Simulation summary

We ran PBE on a neutral vacancy on the germanium sublattice (V_{Ge}) in C1 Ge1 Sn2 (space group R3m) (28-atom cell, from the pure elements) and found that its defect formation energy is -0.47 eV.
When the (010) facet of Al2 Cu1 (space group Cmcm) (17.5 Å film) is calculated with PBE, the density of states within about 0.2 eV of the Fermi level is 0.348 states/eV per atom.
We ran PBE on the (10-10) facet of delafossite CuInO2 (5.7 Å film) and found that its calculated band gap is 0.00 eV.
We ran SevenNet-l3i5+D3(BJ) (machine-learned potential) on a neutral sulfur antisite on the selenium site (S_{Se}) in S1 Se1 Zr1 (space group P3m1) (27-atom cell, from the pure elements) and found that its defect formation energy is -0.42 eV.